Computed values

alpha-Al2O3 in R-3c, #167, F–vacancy defect pair (F(O)–V(Al)), charge -1, spin 1/2, about C1 symmetry, nucleus: Al with 6 O at 1.85 to 1.97 Å, 4.01 Å from the atom with the most spin
functional: r²SCAN on HSE06 geometries
remark: the isotropic part lacks core polarization
isotropic ²⁷Al HFCC: 5.05 MHz
b(²⁷Al) = (A∥ − A_iso)/2: 1.78 MHz